With r²SCAN, we obtain for a tantalum substitutional on scandium (TaSc) in rhombohedral ScCuO₂ (on 1 of 7 sublattice sites) (remark: doubtful: the moment doesn't fit the electron count, so bands are partly filled on this k-mesh) a net spin moment of the cell of 0.679 μB and a largest spin moment on one atom of 0.597 μB.
With r²SCAN, we obtain for Te substituting for I in SrAcO2I (I4mm) (1 in 5) a substitution energy of 2.31 eV.
With BEEF-vdW, we obtain for the Mn₂CoAl(110) surface (P4mm, no. 99) (4.0 Å thick film) a work function of 4.60 eV.
With HSE12s, we obtain for the HgSb₂(110) surface (I4₁/amd, no. 141) (10.3 Å thick film) a work function of 4.54 eV.
Calculations on the Y₂CuGa(110) surface (Fm3̄m, no. 225) (7.4 Å thick film) with GGA-PBEsol yield a work function of 3.69 eV.
With WC, we obtain for the Zr₂Ru₃PdSi₃(110) surface (Amm2, no. 38) (3.5 Å thick film) (remark: doubtful) a density of states within about 0.2 eV of the Fermi level of 0.733 states/eV per atom.
Calculations on neutral germanium on the aluminum site (GeAl) in Y₃NiAl₃Ge₂ (P31m, no. 157) (27-atom simulation cell, with respect to the elemental phases) with MACE-MPA-0 (machine-learned potential) yield a defect formation energy of 0.24 eV.
With r²SCAN, we obtain for the NaAcPb₂S₄(100) surface (I4/mmm, no. 139) (8.9 Å thick film) an ionization energy of 4.50 eV.
With vdW-DF-C09, we obtain for Cu substituting for In in InTe (Fm-3m) (1 in 16) (remark: doubtful: it includes the strain energy of another functional's geometry) a substitution energy of 0.97 eV.
Calculations on a phosphorus substitutional on aluminum (PAl) in rhombohedral BiAlO₃ (doped with 25% phosphorus) with vdW-DF-cx yield a theoretical widest gap near the Fermi level of 2.561 eV and a theoretical gap between filled and empty levels of 2.561 eV.
Calculations on InSbS (Pm, no. 6) with rev-vdW-DF2 yield a volume of 30.7 Å³/atom.
With HSE03, we obtain for the ordered Ga₀.₅Al₀.₅P(112̄0) surface (R3̄m, no. 166) (9.6 Å thick film) (remark: doubtful: it includes the strain energy of another functional's geometry) a surface energy of 0.96 J/m2.